{"formula": "germanium monosulfide", "case": "2D sheet, +1.2% in-plane biaxial strain", "xc": "DFT-r2SCAN", "mean distance to the nearest neighbour [Å]": 2.409, "height between the outermost atoms [Å]": 2.598, "shortest distance from S to its first shell of neighbours [Å]": 2.409, "longest distance from S to its first shell of neighbours [Å]": 2.418}
{"formula": "15R-silicon carbide", "case": "ε_biax = -1.2% in the (0001) plane", "xc": "DFT-PBEsol", "strain normal to the (0001) plane [%]": 0.259}
{"formula": "ZrWNi", "sg": "Imma", "case": "spins ferromagnetic", "xc": "DFT-PBE", "lattice constant a [Å]": 5.099, "lattice constant b [Å]": 5.164, "lattice constant c [Å]": 7.516, "density [g/cm³]": 11.20, "mean distance to the nearest neighbour [Å]": 2.711}
{"formula": "zinc-blende GaAs", "sg": "F-43m", "case": "-3% uniaxial strain along [111]", "xc": "PBE+D3(BJ)", "lowest optical phonon at the zone centre (negative if imaginary) [cm⁻¹]": 271.2}
{"formula": "trigonal selenium", "sg": "P3221", "case": "3 GPa", "xc": "DFT (LDA)", "remark": "doubtful: the gap is so narrow that the bands may be crossed or inverted", "computed band gap [eV]": 0.08, "measured": "Se (P3121) at ambient pressure: band gap 1.8 eV (298 K)"}
{"formula": "Hf2WMo3N6", "sg": "P3m1", "xc": "DFT-PBEsol", "density of states within about 0.4 eV of the Fermi level [states/eV per atom]": 0.389}
{"formula": "zinc selenite", "sg": "Pbca", "xc": "DFT-PBEsol", "electron effective mass [electron masses]": 0.97}
{"formula": "actinium chloride", "sg": "P63/m", "xc": "DFT-PBEsol", "remark": "without LO-TO splitting", "highest zone-center phonon [cm⁻¹]": 240}